compound; symmetry; case; method; remark; ΔE_sub [eV]
magnesium mercury zinc telluride MgHg3Zn2Te6; P3m1; In dopant on a Hg site (site 1 of 3), 1 out of 9; DFT-r2SCAN; doubtful; 0.1
wurtzite GaAs; P63mc; Rh dopant on a Ga site, 1 out of 24; r²SCAN+D3(BJ)-ATM; -; 1.9